DFT results

Compound  Symmetry  System  Functional  Remark  Result  experiment
wurtzite CdS  -  temperature: 300 K  r²SCAN+rVV10  -  lattice thermal conductivity (a) 10 W/(m K); lattice thermal conductivity (b) 10 W/(m K); lattice thermal conductivity (c) 11 W/(m K)  thermal conductivity 14 W/(m K) (greenockite, in the basal plane), thermal conductivity 16 W/(m K) (greenockite, along c)
CuAlSiSe$_{4}$  I-4, tetragonal  -  DFT-r2SCAN  -  rms displacement at 298 K (Cu, c) 0.124 Å; rms displacement at 298 K (Cu, perpendicular to c) 0.130 Å; rms displacement at 298 K (Al, c) 0.101 Å; rms displacement at 298 K (Al, perpendicular to c) 0.097 Å; rms displacement at 298 K (Si, c) 0.089 Å; rms displacement at 298 K (Si, perpendicular to c) 0.097 Å  -
AgCd$_{2}$InS$_{4}$  I-42m, tetragonal  -  r²SCAN+rVV10  -  rms displacement at 298 K (Ag, c) 0.188 Å; rms displacement at 298 K (Ag, perpendicular to c) 0.178 Å; rms displacement at 298 K (Cd, c) 0.143 Å; rms displacement at 298 K (Cd, perpendicular to c) 0.140 Å; rms displacement at 298 K (In, c) 0.116 Å; rms displacement at 298 K (In, perpendicular to c) 0.124 Å  -
ScAs$_{3}$O$_{9}$  Cc, monoclinic  temperature: 600 K  DFT-r2SCAN  -  lattice thermal conductivity within one 100 nm grain (a) 1.2 W/(m K); lattice thermal conductivity within one 100 nm grain (b) 1.2 W/(m K); lattice thermal conductivity within one 100 nm grain (c) 1.1 W/(m K)  -
PrBi$_{2}$O$_{4}$I  P4/mmm, tetragonal  electron transport  DFT-HSE06  -  Seebeck coefficient at 300 K (doping 1e+18 per cm³) -321 μV/K; Seebeck coefficient at 300 K (doping 1e+19 per cm³) -142 μV/K; Seebeck coefficient at 300 K (doping 1e+20 per cm³) -40 μV/K  -
BaCuSi$_{2}$P$_{3}$  P2$_{1}$/m, monoclinic  -  r²SCAN+SOC  The undoped crystal's own electrons and holes change the coefficient by 10 μV/K or more up to 10¹⁸ per cm³ at 900 K, and the second set's often at heavier doping and lower temperature too. Those values hang on the gap, and on giving electrons and holes the same relaxation time. r2SCAN usually makes a gap too narrow. HSE06 gives these bands a gap of 1.13 eV  undoped carriers of each sign (600 K) 2.3e+16 per cm³; undoped carriers of each sign (900 K) 5.4e+17 per cm³  -
Ba3B2N4  P212121  at 300 K  DFT-r2SCAN  -  lattice thermal conductivity 1.0 W/(m K); isotopically pure lattice thermal conductivity 1.0 W/(m K); lattice thermal conductivity in 100 nm grains 0.92 W/(m K); lattice thermal diffusivity 0.65 mm²/s; isochoric heat capacity 1.61 MJ/(m³ K); heat capacity weighted anharmonic linewidth percent of frequency 5.6  -
BaV$_{2}$F$_{12}$  C2, monoclinic  -  r²SCAN and r²SCAN+rVV10  signs depend on the cell's orientation  ions' part of the Pockels coefficient (r22) -3.09 pm/V; ions' part of the Pockels coefficient (r12) 1.82 pm/V; ions' part of the Pockels coefficient (r61) 1.43 pm/V; ions' part of the Pockels coefficient (r52) 0.60 pm/V; ions' part of the Pockels coefficient (r41) 0.39 pm/V; ions' part of the Pockels coefficient (r63) -0.05 pm/V  -